Calculated properties

1. Ag4Pt5 in I4/mmm: r2SCAN heat of formation 0.0 eV atom⁻¹